DFT results

According to rev-vdW-DF2, the AlH₂(Me-amd) fragment at the Al/Ni-terminated NiAl (110) surface (Me-amd: N,N'-dimethylacetamidinate) has a shortest bond from adsorbate Al to surface Ni of 2.38 Å, a shortest bond from adsorbate Al to surface Al of 2.90 Å, a shortest bond from adsorbate H to surface Ni of 1.54 Å, a Al-N bond length within the adsorbate of 1.93 Å, a longest C-N bond length within the adsorbate of 1.45 Å and a Al-C bond length within the adsorbate of 2.35 Å.